amorphous InGaZnO4, O vacancy holding one H (charge 0; as H on metal; the missing O was bonded to 2 Ga and 1 Zn; nearest metals Zn at 1.8 Å, Ga at 1.9 Å, Ga at 1.9 Å, Zn at 3.2 Å and In at 3.3 Å); r2SCAN meta-GGA (remark: not checked against measurements; a learned potential made the glass; it may ionize in a larger cell; this form is never the stable one in HSE06); square root of the second central moment of the full EPR spectrum due to In, Ga and H hyperfine interactions: 130.7 mT; residual In, Ga and H hyperfine-induced ESR width without the dominant nucleus (SD of the full spectrum about its centre): 28.3 mT; normalized participation ratio of the spin density (~170-atom cell): 0.027